Simulation summary

reaction Ru(C2H5)Cp(CO)2* → Ru(cyclo[CCHCHCHCH])(C2H5)(CO)2* + H* on Ru(0001) precovered with 7.5 CO per nm², supercell area of 1.59 nm² by RPBE//rev-vdW-DF2 (remark: the reactant is unbound in this method, so this means little) -> activation barrier from the adsorbed reactant 0.71 eV
In-Ga-Zn oxide (amorphous, 5:1:3 metal atomic ratio), O atom (neighbours Zn at 1.93 Å (which has 4 O), In at 2.15 Å (6 O), In at 2.17 Å (5 O), In at 2.22 Å (5 O)), quenched structure 2, no defects, broadening of 1 eV, energy axis shifted so the ZnO peak matches experiment by LAK with a full core hole on r²SCAN geometries (remark: not checked against measurements; a learned potential made the glass) -> peak cross-section of the O K-edge absorption (1st of 4 peaks) 0.75 Mb, peak cross-section of the O K-edge absorption (2nd of 4 peaks) 0.79 Mb, peak cross-section of the O K-edge absorption (3rd of 4 peaks) 0.77 Mb, peak cross-section of the O K-edge absorption (4th of 4 peaks) 0.88 Mb
interstitial Ru in amorphous CaMgSi$_{2}$O$_{6}$, average of the lowest-energy sites of the cells by PBEsol on r²SCAN geometries (remark: not checked against measurements; a learned potential made the glass) -> transition level above valence band (+4/+3) 0.44 eV, transition level above valence band (+3/+2) 1.18 eV, transition level above valence band (+2/0) 2.50 eV, transition level above valence band (0/-1) 2.72 eV
Ir substituting for one Si atom in the first atomic plane of the Si-terminated (021) surface of TiSi$_{2}$ in the C49 structure, a < c < b axis convention by rev-vdW-DF2 (remark: the real surface would probably be partly covered by its own adatoms) -> height of Ir above the clean surface's top atoms 0.01 Å, displacement of Ir from the lattice site 0.79 Å, distance from Ir to the nearest Si 2.41 Å, distance from Ir to the nearest Ti 2.46 Å, Bader charge of Ir -1.19 e, largest displacement of a host atom 0.18 Å
Si$_{2}$H$_{6}$(ads) → SiH$_{3}$SiH$_{2}$(ads) + H(ads) on NbSi$_{2}$(10$\bar{1}$2) (Si termination, Br precoverage 6.5 nm⁻²), supercell area of 1.53 nm² by rev-vdW-DF2 (remark: not checked against measurements; the surface itself rearranges; an adsorbed state may be short-lived; the layer rearranges into a higher form than its reference, and a lower one may exist) -> reaction energy (each species adsorbed separately) -0.46 eV
SiOₓ (amorphous, x = 1.5, cell formula Si$_{44}$O$_{66}$), reaction Si-Si + H2 → Si-H + H-Si of one molecule with one Si-Si bond, at one 2.41 Å bond picked as typical, with the attacked Si bonded to 4 Si, and the leaving Si to 2 O and 2 Si at angles of 102°, 110° and 118° to the bond by r²SCAN+rVV10 (remark: the glass is a bond-switching model) -> zero-point correction to the energy of the molecule beside the bond before it reacts (relative to the free gas and the empty glass) 0.04 eV, zero-point correction to the reaction energy (from the free gas and the empty glass) 0.19 eV
2H polytype of MoTe$_{2}$ (P63/mmc) with arsenic replacing 6.25% of the tellurium (1.6×10²¹ dopant atoms per cm³), bulk layered compound, periodic impurities in the neutral charge state, lattice vectors from r2SCAN+rVV10 before doping, SOC off by LAK on r²SCAN+rVV10 geometries (remark: not checked against measurements; its carriers are neither clearly free nor bound; the valence band edge is ill-defined) -> shift on doping of the lowest level into which the valence band edge splits -0.386 eV, spectral weight of the lowest level into which the valence band edge splits 34 %, shift on doping of the second-lowest level into which the valence band edge splits 0.440 eV, spectral weight of the second-lowest level into which the valence band edge splits 61 %
V$_{2}$N (P$\bar{3}$1m, #162), chromium atom occupying a vanadium lattice site ($\mathrm{Cr_{V}}$) by PBEsol on r²SCAN geometries -> magnetic moment of Cr 0 μB